DFT-r2SCAN predicts that the (015) surface of CaCdO2 (Pnma) (remark: perhaps lowered by a distortion) has a surface energy σ of 1.09 J/m².
DFT-r2SCAN predicts that an interstitial S atom in Al8Ge (I4/mmm, no. 139) has a partial atomic volume of a single added S atom of 32.5 Å3 and a change in total magnetic moment of the cell on adding one S atom of 0.00 Bohr magnetons.